Formula & Case & Theory & Remark & Result \\
\hline
the reaction RuO2* → RuO* + O* on Ru(0001) precovered with 3.9 C per nm² & 1.02 nm² cell & harmonic transition-state theory on r²SCAN+rVV10//rev-vdW-DF2 & the same calculation in rev-vdW-DF2 missed its lab check on clean surfaces' barriers; the search may have missed a lower arrangement of the layer & log10(k$_{1}$/s⁻¹), forward step, T = 200 °C 8.9; log10(k$_{1}$/s⁻¹), forward step, T = 300 °C 9.6; log10(k$_{1}$/s⁻¹), forward step, T = 400 °C 10.1 \\
the reaction Ta(N(CH3)2)2(NH3)* → Ta(N(CH3)2)2(NH2)* + H* on N-terminated ε-TaN(10-11) & - & harmonic transition-state theory on optB88-vdW//rev-vdW-DF2 & the same calculation in rev-vdW-DF2 missed its lab check on barriers & log10(k$_{1}$/s⁻¹), forward step, T = 200 °C 6.6; log10(k$_{1}$/s⁻¹), forward step, T = 300 °C 7.6; log10(k$_{1}$/s⁻¹), forward step, T = 400 °C 8.3; log10 of the backward rate constant in site⁻¹ s⁻¹ at 300 °C and unit coverages -5.1 \\
surface decomposition of SiF$_{3}$N(CH$_{3}$)$_{2}$* to SiF$_{2}$N(CH$_{3}$)$_{2}$* + F* on the Si termination of tetragonal-phase WSi$_{2}$(112) & - & harmonic transition-state theory on RPBE//rev-vdW-DF2 & the saddle has no imaginary mode on a rigid slab; the reactant is unbound in this method, so this means little & log10(k$_{1}$/s⁻¹), forward step, T = 200 °C 4.1; log10(k$_{1}$/s⁻¹), forward step, T = 300 °C 5.4; log10(k$_{1}$/s⁻¹), forward step, T = 400 °C 6.4 \\
reaction TiCl* + H* → Ti* + HCl* on Si/Ti-terminated C54-TiSi2(131) (axes a < b < c) & - & harmonic transition-state theory on optB88-vdW//rev-vdW-DF2 & the same calculation in rev-vdW-DF2 missed its lab check on barriers; freeing the products takes more than this barrier; no saddle, and the path may rise further; a reactant or product has no intact minimum & log10 of the forward rate constant in site⁻¹ s⁻¹ at 200 °C and unit coverages -9.1; log10 of the forward rate constant in site⁻¹ s⁻¹ at 300 °C and unit coverages -5.1; log10 of the forward rate constant in site⁻¹ s⁻¹ at 400 °C and unit coverages -2.3 \\
the reaction MoO2Cl2* + Si* → MoO2Cl* + SiCl* on Mo(321) & - & harmonic transition-state theory on RPBE//rev-vdW-DF2 & - & log10 of the forward rate constant in site⁻¹ s⁻¹ at 200 °C and unit coverages 2.9; log10 of the forward rate constant in site⁻¹ s⁻¹ at 300 °C and unit coverages 4.7; log10 of the forward rate constant in site⁻¹ s⁻¹ at 400 °C and unit coverages 6.0; log10 of the backward rate constant in site⁻¹ s⁻¹ at 300 °C and unit coverages 8.4 \\
the reaction Ru(CH3)Cl(CO)3* + H* → RuCl(CO)3* + CH4* on Al-terminated RuAl(100) & - & harmonic transition-state theory on optB88-vdW//rev-vdW-DF2 & the same calculation in rev-vdW-DF2 missed its lab check on barriers & log10 of the forward rate constant in site⁻¹ s⁻¹ at 200 °C and unit coverages 1.5; log10 of the forward rate constant in site⁻¹ s⁻¹ at 300 °C and unit coverages 3.5; log10 of the forward rate constant in site⁻¹ s⁻¹ at 400 °C and unit coverages 4.9; log10 of the backward rate constant in site⁻¹ s⁻¹ at 300 °C and unit coverages -5.2 \\
reaction MoF5* + SiH3* → MoF4* + SiH3F* on Si-terminated hexagonal MoSi2(10-11) & - & harmonic transition-state theory on rev-vdW-DF2 & this method missed its lab check on barriers; the surface itself rearranges; the barrier may be too low, as DFT didn't follow the whole path & log10 of the forward rate constant in site⁻¹ s⁻¹ at 200 °C and unit coverages 2.2; log10 of the forward rate constant in site⁻¹ s⁻¹ at 300 °C and unit coverages 4.2; log10 of the forward rate constant in site⁻¹ s⁻¹ at 400 °C and unit coverages 5.6; log10 of the backward rate constant in site⁻¹ s⁻¹ at 300 °C and unit coverages 3.4 \\
the reaction CH3CH2C* → CH3CHC* + H* on Al/Sc-terminated Al3Sc(111) & - & harmonic transition-state theory on rev-vdW-DF2 & this method missed its lab check on barriers & log10(k$_{1}$/s⁻¹), forward step, T = 200 °C 9.4; log10(k$_{1}$/s⁻¹), forward step, T = 300 °C 10.1; log10(k$_{1}$/s⁻¹), forward step, T = 400 °C 10.6; log10 of the backward rate constant in site⁻¹ s⁻¹ at 300 °C and unit coverages 6.0 \\
reaction Mo(C6H6)* → Mo(cyclo[CCHCHCHCHCH])* + H* on Si-terminated Mo3Si(110) & - & harmonic transition-state theory on optB88-vdW//rev-vdW-DF2 & the same calculation in rev-vdW-DF2 missed its lab check on barriers & log10(k$_{1}$/s⁻¹), forward step, T = 200 °C -4.6; log10(k$_{1}$/s⁻¹), forward step, T = 300 °C -1.6; log10(k$_{1}$/s⁻¹), forward step, T = 400 °C 0.5; log10 of the backward rate constant in site⁻¹ s⁻¹ at 300 °C and unit coverages 4.0 \\
loss of one F atom from adsorbed Al(CH$_{3}$)F$_{2}$ to the Rh(211) surface, leaving Al(CH$_{3}$)F* and F* & - & harmonic transition-state theory on RPBE//rev-vdW-DF2 & - & log10(k$_{1}$/s⁻¹), forward step, T = 200 °C 1.6; log10(k$_{1}$/s⁻¹), forward step, T = 300 °C 3.6; log10(k$_{1}$/s⁻¹), forward step, T = 400 °C 5.0; log10 of the backward rate constant in site⁻¹ s⁻¹ at 300 °C and unit coverages 10.8; log10 of the reaction probability per gas-surface collision at 300 °C -4.7 \\
C$_{2}$H$_{2}$(ads) → 2 CH(ads) on RhAl(110) with Al/Rh termination & - & harmonic transition-state theory on r²SCAN+rVV10//rev-vdW-DF2 & the same calculation in rev-vdW-DF2 missed its lab check on barriers & log10(k$_{1}$/s⁻¹), forward step, T = 200 °C -9.0; log10(k$_{1}$/s⁻¹), forward step, T = 300 °C -5.1; log10(k$_{1}$/s⁻¹), forward step, T = 400 °C -2.4; log10 of the backward rate constant in site⁻¹ s⁻¹ at 300 °C and unit coverages 6.5; log10 of the reaction probability per gas-surface collision at 300 °C -0.1 \\
the reaction CH3O* → CH3* + O* on Ni/Si-terminated NiSi(111) & - & harmonic transition-state theory on optB88-vdW//rev-vdW-DF2 & the same calculation in rev-vdW-DF2 missed its lab check on barriers & log10(k$_{1}$/s⁻¹), forward step, T = 200 °C -1.6; log10(k$_{1}$/s⁻¹), forward step, T = 300 °C 1.1; log10(k$_{1}$/s⁻¹), forward step, T = 400 °C 3.0; log10 of the backward rate constant in site⁻¹ s⁻¹ at 300 °C and unit coverages -11.2 \\
CH3CNCH* → CH3CNC* + H* step on the Ni-terminated δ-Ni2Si(100) slab (axes b < a < c) & - & harmonic transition-state theory on RPBE//rev-vdW-DF2 & - & log10(k$_{1}$/s⁻¹), forward step, T = 200 °C 6.0; log10(k$_{1}$/s⁻¹), forward step, T = 300 °C 7.2; log10(k$_{1}$/s⁻¹), forward step, T = 400 °C 8.0; log10 of the backward rate constant in site⁻¹ s⁻¹ at 300 °C and unit coverages 10.5 \\
reaction (Cp)* → cyclo[CCHCHCHCH]* + H* on Al-terminated θ-CuAl2(001) & - & harmonic transition-state theory on RPBE//rev-vdW-DF2 & a much lower path may exist & log10(k$_{1}$/s⁻¹), forward step, T = 200 °C -2.6; log10(k$_{1}$/s⁻¹), forward step, T = 300 °C -0.1; log10(k$_{1}$/s⁻¹), forward step, T = 400 °C 1.7; log10 of the backward rate constant in site⁻¹ s⁻¹ at 300 °C and unit coverages 0.2 \\
SiH$_{2}$SiH$_{2}$* → 2 SiH$_{2}$* on Si-terminated NbSi$_{2}$(10$\bar{1}$2) & - & harmonic transition-state theory on rev-vdW-DF2 & this method missed its lab check on barriers; an adsorbate has partly split & log10(k$_{1}$/s⁻¹), forward step, T = 200 °C 9.1; log10(k$_{1}$/s⁻¹), forward step, T = 300 °C 9.7; log10(k$_{1}$/s⁻¹), forward step, T = 400 °C 10.1 \\
the reaction Al(iPr-amd)I* → AlI* + iPr-amd* on Al/Co-terminated CoAl(110) & iPr-amd: N,N'-diisopropylacetamidinate & harmonic transition-state theory on rev-vdW-DF2 & this method missed its lab check on barriers; a bond is so stretched that an adsorbate may be little more than its pieces; the program warned about an electronic state; the barrier may be far too high, as the path may not begin at the reactant's lowest pose & log10(k$_{1}$/s⁻¹), forward step, T = 200 °C -5.5; log10(k$_{1}$/s⁻¹), forward step, T = 300 °C -2.7; log10(k$_{1}$/s⁻¹), forward step, T = 400 °C -0.7 \\
Hf(NH$_{2}$)I$_{4}$(ads) → Hf(NH)I$_{4}$(ads) + H(ads) on HfN(100) with mixed Hf/N termination & - & harmonic transition-state theory on optB88-vdW//rev-vdW-DF2 & the same calculation in rev-vdW-DF2 missed its lab check on barriers; the program warned about an electronic state & log10(k$_{1}$/s⁻¹), forward step, T = 200 °C -0.2; log10(k$_{1}$/s⁻¹), forward step, T = 300 °C 2.1; log10(k$_{1}$/s⁻¹), forward step, T = 400 °C 3.7; log10 of the backward rate constant in site⁻¹ s⁻¹ at 300 °C and unit coverages -3.1 \\
surface reaction CHC_ads → CH_ads + C$_{ads}$ over Pt(111) & - & harmonic transition-state theory on RPBE//rev-vdW-DF2 & - & log10(k$_{1}$/s⁻¹), forward step, T = 200 °C 3.9; log10(k$_{1}$/s⁻¹), forward step, T = 300 °C 5.3; log10(k$_{1}$/s⁻¹), forward step, T = 400 °C 6.4; log10 of the backward rate constant in site⁻¹ s⁻¹ at 300 °C and unit coverages -1.5 \\
reaction Cu(Me-amd)* + H* → Cu* + HMe-amd* on Cu(111) & HMe-amd: N,N'-dimethylacetamidine, Me-amd: N,N'-dimethylacetamidinate & harmonic transition-state theory on RPBE//rev-vdW-DF2 & the saddle is only one stage's, and another may be higher; DFT didn't follow the whole path & log10 of the forward rate constant in site⁻¹ s⁻¹ at 200 °C and unit coverages 6.8; log10 of the forward rate constant in site⁻¹ s⁻¹ at 300 °C and unit coverages 8.1; log10 of the forward rate constant in site⁻¹ s⁻¹ at 400 °C and unit coverages 8.9; log10 of the backward rate constant in site⁻¹ s⁻¹ at 300 °C and unit coverages 5.2 \\
the reaction TiF* + H* → Ti* + HF* on Al-terminated Al3Ti(110) & - & harmonic transition-state theory on optB88-vdW//rev-vdW-DF2 & the same calculation in rev-vdW-DF2 missed its lab check on barriers; a lower minimum lies just before the saddle & log10 of the forward rate constant in site⁻¹ s⁻¹ at 200 °C and unit coverages -13.6; log10 of the forward rate constant in site⁻¹ s⁻¹ at 300 °C and unit coverages -8.8; log10 of the forward rate constant in site⁻¹ s⁻¹ at 400 °C and unit coverages -5.5 \\
OSiO* → SiO* + O* on the Si-terminated TaSi$_{2}$(10$\bar{1}$2) surface & - & harmonic transition-state theory on optB88-vdW//rev-vdW-DF2 & the same calculation in rev-vdW-DF2 missed its lab check on barriers & log10(k$_{1}$/s⁻¹), forward step, T = 200 °C 7.1; log10(k$_{1}$/s⁻¹), forward step, T = 300 °C 8.1; log10(k$_{1}$/s⁻¹), forward step, T = 400 °C 8.8 \\
the reaction CH2CCH* → CHCCH* + H* on W(110) & - & harmonic transition-state theory on optB88-vdW//rev-vdW-DF2 & the same calculation in rev-vdW-DF2 missed its lab check on barriers & log10(k$_{1}$/s⁻¹), forward step, T = 200 °C 3.6; log10(k$_{1}$/s⁻¹), forward step, T = 300 °C 5.2; log10(k$_{1}$/s⁻¹), forward step, T = 400 °C 6.4; log10 of the backward rate constant in site⁻¹ s⁻¹ at 300 °C and unit coverages 3.3 \\
scission of surface-bound CH$_{2}$CO into surface-bound CH$_{2}$ and CO on Ir(211) & - & harmonic transition-state theory on rev-vdW-DF2 & this method missed its lab check on barriers; the saddle is mainly another motion than the bond's breaking & log10(k$_{1}$/s⁻¹), forward step, T = 200 °C 12.3; log10(k$_{1}$/s⁻¹), forward step, T = 300 °C 12.3; log10(k$_{1}$/s⁻¹), forward step, T = 400 °C 12.3; log10 of the backward rate constant in site⁻¹ s⁻¹ at 300 °C and unit coverages 0.5; log10 of the reaction probability per gas-surface collision at 300 °C 0.0 \\
Ti(NH)Cl$_{4}$(ads) → Ti(NH)Cl$_{3}$(ads) + Cl(ads) on TiN(100) with mixed N/Ti termination & - & harmonic transition-state theory on optB88-vdW//rev-vdW-DF2 & the same calculation in rev-vdW-DF2 missed its lab check on barriers & log10(k$_{1}$/s⁻¹), forward step, T = 200 °C 7.5; log10(k$_{1}$/s⁻¹), forward step, T = 300 °C 8.4; log10(k$_{1}$/s⁻¹), forward step, T = 400 °C 9.1; log10 of the backward rate constant in site⁻¹ s⁻¹ at 300 °C and unit coverages 1.7 \\